Simulation summary

Compound	Space group	Method	Atomic volume [A^3/atom]
monoclinic SnGe3Te4	C2/m	PBEsol	27